Simulation summary

We ran r2SCAN on Sc3Ni8In (R3m) and found that its optical dielectric constant (real part, 633 nm) is -8.0 and its imaginary part of the dielectric function at 633 nm is 18.
We ran r2SCAN on CaAu3Zn2 (Cmcm) and found that its unscreened Drude plasma energy is 4.71 eV, its lowest of the three principal unscreened plasma energies is 3.79 eV, its lowest bulk plasmon energy is 8.01 eV, its −ε′/ε″ (633 nm) is 0.79, its solar absorptance of an opaque sample is 31 % and its daylight transmission at 10 nm thickness is 27 %.
When C26H26BrN3O3 (P1) is calculated with HSE06, the theoretical bandgap is 3.16 eV.
We ran r2SCAN on CuZnP (P3m1) and found that its minimum Cu–P interatomic distance is 2.26 angstrom and its minimum Zn–P interatomic distance is 2.32 angstrom.
We ran r2SCAN on Nb2Pd6Pt (C2/m) and found that its bandgap calculated with spin–orbit coupling (SOC) is 0.00 eV.
We ran r2SCAN on ScPt2In (Fm-3m) and found that its CIE L* is 75, its CIELAB a* is 18, its b* value is 24 and its metric chroma C*ab is 30.
We ran r2SCAN on Zr5Zn4 (P63/mcm) and found that its theoretical bandgap is 0.00 eV.
We ran r2SCAN shifted to the HSE06 gap on CaCrIrO6 (P-31c) and found that its theoretical optical absorption onset relative to Eg is 0.00 eV, its optical absorption edge at 10 μm⁻¹ (direct transitions only) is 1.32 eV, its direct absorption coefficient at 589 nm is 37 per μm and its theoretical maximum power conversion efficiency of a 0.5 μm thick solar cell from direct absorption is 33.4 %.
When cubic PbMnO3 is calculated with r2SCAN+U, the average volume per atom is 11.4 Å³ per atom.
We ran r2SCAN on K2RuBr2F4 (C2/m) and found that its electron mass 20° off the ab-plane normal is 8.0 m0, its electron mass parallel to the b-axis is 16 m0 and its effective electron mass m*e (∥ [10−1]) is 41 m0.
When CaPdO3 (R-3) is calculated with r2SCAN, the electric field gradient Vzz at Ca is 0.111 ×10²¹ V/m², the EFG asymmetry parameter η at the Ca site is 0.00, the Ca quadrupolar coupling constant CQ (absolute value) is 0.110 MHz, the highest nuclear quadrupole resonance frequency of calcium is 0.024 MHz, the electric field gradient Vzz at O is -13.2 ×10²¹ V/m² and the EFG asymmetry parameter η at the O site is 0.54.
When Sr2CuZn2 (C2/m) is calculated with r2SCAN, the elastic stiffness C11 is 46.7 GPa, the elastic stiffness C12 is 25.8 GPa, the elastic stiffness C13 is 24.4 GPa, the elastic stiffness C22 is 54.3 GPa, the elastic stiffness C23 is 29.0 GPa and the elastic stiffness C33 is 52.9 GPa.